* M'-type YTaO$_4$, Ta-site Pb, 1/4 substitution: vdW-DF net spin magnetisation per cell 1 Bohr magnetons, max. atomic spin moment m$_s$ 0.218 Bohr magnetons
* cubic BAs (space group F-43m), B-site Au, 1/27 substitution: PBEsol (remark: doubtful) net spin magnetisation per cell 0.177 Bohr magnetons, max. atomic spin moment m$_s$ 0.018 Bohr magnetons
* Sc2V2O7 (space group C2/m), Ti substituting for Sc, 1 in 6: PBEsol net spin magnetisation per cell 7 Bohr magnetons, max. atomic spin moment m$_s$ 0.895 Bohr magnetons
* stannite-type Ag$_2$ZnSnS$_4$, Sn-site Cr, 1/4 substitution: PBEsol+SOC net spin magnetisation per cell 1.968 Bohr magnetons, max. atomic spin moment m$_s$ 2.026 Bohr magnetons, largest magnitude of the atomic orbital moment μ$_L$ 0.054 Bohr magnetons
* InAl$_3$As$_2$Sb$_2$ (space group Cmm2), neutral vacant As site, 32-atom simulation cell: HSE06 (remark: doubtful) net spin magnetisation per cell 0.500 Bohr magnetons, max. atomic spin moment m$_s$ 0.038 Bohr magnetons
* Sr$_3$BeN$_2$O (space group P4/mmm), Be-site Ga, 1/4 substitution: WC (remark: doubtful) net spin magnetisation per cell 0.333 Bohr magnetons, max. atomic spin moment m$_s$ 0.015 Bohr magnetons
* Mg$_3$HgTe$_4$ (space group P-43m), Hg-site Ga, 1/4 substitution: SOGGA11 (remark: doubtful) net spin magnetisation per cell 0.487 Bohr magnetons, max. atomic spin moment m$_s$ 0.101 Bohr magnetons
* La$_2$Cl$_5$At (space group Pm), neutral vacant La site (next to 1 At and 8 Cl), 32-atom simulation cell: PBEsol (remark: doubtful) net spin magnetisation per cell 3 Bohr magnetons
* Ag$_3$AsS$_4$ (space group Pmn2$_1$), Ag-site Se (site 2 of 2), 1/12 substitution: r2SCAN+rVV10 net spin magnetisation per cell 1 Bohr magnetons, max. atomic spin moment m$_s$ 0.275 Bohr magnetons
* CdSnZn$_2$Te$_4$ (space group I-4), Cd-site Sb, 1/4 substitution: r²SCAN (remark: doubtful) net spin magnetisation per cell 0.500 Bohr magnetons, max. atomic spin moment m$_s$ 0.169 Bohr magnetons
* LaZn$_3$N$_3$ (space group P6$_3$/mmc), neutral vacant N site (3-fold site), 42-atom simulation cell: DD-RSH-CAM (remark: doubtful) net spin magnetisation per cell 0.500 Bohr magnetons, max. atomic spin moment m$_s$ 0.068 Bohr magnetons
* Ba$_2$SH$_2$ (space group P-3m1), S-site As, 1/6 substitution: PBEsol net spin magnetisation per cell 1 Bohr magnetons
* Ga$_3$Al$_5$P$_5$As$_3$ (space group Cm), neutral vacant P site (site 4 of 5), 32-atom simulation cell: r²SCAN (remark: doubtful) net spin magnetisation per cell 1 Bohr magnetons
* YCr4Cu3O12 (space group Im-3), Mn substituting for Cr, 1 in 8: HSE06 (remark: doubtful) net spin magnetisation per cell 13 Bohr magnetons, max. atomic spin moment m$_s$ 2.937 Bohr magnetons
* wurtzite-derived BeSiN$_2$, Be-site Pt, 1/8 substitution: LDA (remark: doubtful: the moment doesn't fit the electron count, so bands are partly filled on this k-mesh) net spin magnetisation per cell 1.778 Bohr magnetons, max. atomic spin moment m$_s$ 0.878 Bohr magnetons
* TiGaF$_5$ (space group C2/c), neutral vacant F site (site 3 of 3), 28-atom simulation cell: r²SCAN net spin magnetisation per cell 1 Bohr magnetons, max. atomic spin moment m$_s$ 0.316 Bohr magnetons
* Ba$_2$CuO$_2$F (space group R-3m), Cu-site Ni, 1/7 substitution: r²SCAN net spin magnetisation per cell 1 Bohr magnetons, max. atomic spin moment m$_s$ 0.832 Bohr magnetons
* Li$_3$TaO$_4$ (space group I-43m), neutral vacant Li site, 32-atom simulation cell: r²SCAN net spin magnetisation per cell 1 Bohr magnetons, max. atomic spin moment m$_s$ 0.141 Bohr magnetons
* HfSn$_2$GeO$_8$ (space group Cmmm), neutral vacant Sn site, 24-atom simulation cell: LDA (remark: doubtful: the moment doesn't fit the electron count, so bands are partly filled on this k-mesh) net spin magnetisation per cell 2.105 Bohr magnetons, max. atomic spin moment m$_s$ 0.701 Bohr magnetons
* InGaZnO4 (space group R3m), Re substituting for Zn, 1 in 4: PBEsol+SOC (remark: doubtful) net spin magnetisation per cell 0.070 Bohr magnetons, max. atomic spin moment m$_s$ 0.037 Bohr magnetons
* Li$_2$NiCuO$_4$ (space group P2/m), neutral vacant O site (3-fold site), 32-atom simulation cell: r2SCAN+rVV10 (remark: doubtful) net spin magnetisation per cell 1.442 Bohr magnetons
* ZrGeO$_4$ (space group I4$_1$/a), Zr-site Ga, 1/8 substitution: r2SCAN+rVV10 net spin magnetisation per cell 1 Bohr magnetons, max. atomic spin moment m$_s$ 0.075 Bohr magnetons
* K$_2$CaCdSb$_2$ (space group P-4m2), Cd-site Bi, 1/4 substitution: HSE06 (remark: doubtful) net spin magnetisation per cell 0.239 Bohr magnetons, max. atomic spin moment m$_s$ 0.053 Bohr magnetons
* Mg$_2$GaAl$_3$O$_8$ (space group R3m), neutral Mg on the Al site, 56-atom simulation cell: TASK net spin magnetisation per cell 0.999 Bohr magnetons, max. atomic spin moment m$_s$ 0.165 Bohr magnetons